Task: estimate the revPBE result for monoclinic PdPt3Si4 in Pm, #6.
Answer: cell volume per atom 15.5 A^3/atom

Q: What does r²SCAN+D3(BJ) give for NbNBr in Pmn21 (+1% uniaxial strain along [100])?
A: The cell volume per atom is 21.4 A^3/atom.